Within PBEsol, the (100) surface of orthorhombic nickel germanide (8.0 Å slab) is found to have a DOS within ~0.2 eV of EF of 0.565 states/eV per atom. Within PBEsol, the (100) surface of ordered InP0.8Sb0.2 [I-4m2] (4.3 Å slab) is found to have a theoretical band gap Eg of 1.1 eV. Within LDA, a 2D slab of ZrSnSe4 [P2/m] (2L) is found to have a DOS within ~0.2 eV of EF of 0.252 states/eV per atom. GeC3Si4O16 [C2] was studied in r2SCAN, where its formation energy from the elements equals -2.0 eV per atom. HfTi2VSi4 [Pmmm] was studied in PBE, where its DOS within ~0.4 eV of EF equals 0.631 states/eV per atom. A neutral B-on-Cu antisite in CuBS2 [I-42d] (32-atom cell, from the pure elements) was studied in PBEsol, where its formation enthalpy equals 4.1 eV. The (10-10) surface of w-BN [P63mc] (11.0 Å film) was studied in PBEsol, where its surface energy γ equals 2.3 J m-2. Within PET-OMAD-S (machine-learned potential), the (110) surface of ordered Hf0.5Zr0.5N [P4/mmm] (9.1 Å slab) is found to have a surface energy γ of 1.4 J m-2.